NiOsO4 [P2/c], transition: Curie by r2SCAN linear response -> θ_CW (linear response) -454 K, linear-response magnon bandwidth W 285 meV
MAB phase Mo2AlB2 [Cmmm] by r²SCAN -> magnetization M 0.00 μB/atom
YCdGa [P63mc] by r²SCAN -> E_f -0.59 eV atom⁻¹
RbAgF2 [Cmcm] by r²SCAN -> electron–phonon contribution to dE_g/dT near 300 K (r2SCAN phonons, no thermal expansion) -0.857 meV/K
Ta2Co4RhIr [P4/mmm] by r²SCAN -> cell volume per atom 13.0 Å³ per atom
KPdSn4 [I4/mcm] by r²SCAN -> E_f -0.24 eV atom⁻¹
Tl2BrCl [Fd-3m] by r2SCAN+rVV10 -> calculated electronic band gap 2.37 eV
FeTiCl4 [C2/m] by r2SCAN+U+rVV10 -> E_f -1.55 eV atom⁻¹
TiTaMoB7 [R-3m] by r²SCAN -> magnetization M 0.00 μB/atom
Li3BN2 [P42/mnm] by HSE06 -> calculated smallest direct gap 5.24 eV
LaWO3 [Pnma] by r2SCAN+U -> largest local moment 1.40 μ_B, magnetization 0.00 T, energy change from FM to the most stable non-FM ordering -127 meV per magnetic atom
natisite-type Li2TiSiO5, metal: Li by r²SCAN -> reductive stability limit versus lithium metal 1.47 V, Li capacity of the first reduction step 79 mAh/g, oxidative stability limit versus lithium 3.74 V, Li capacity of the first oxidation step 316 mAh/g